| formula | space group | system | theory | volume [Å³/atom] |
|---|---|---|---|---|
| TlSe-type GaInSe2 | No. 140 | at 0.5 GPa | HISS+SOC | 26 |